Computed values

WNi3Zn2 (space group P4/mmm), (101) surface, 12.9 Å film / HSE06 hybrid DFT / density of states within about 0.2 eV of the Fermi energy: 0.390 states/eV per atom
Sr2NiCuP2 (space group P-6m2), (11-20) face, film thickness 9.9 Å / AM05 / electron work function: 2.83 eV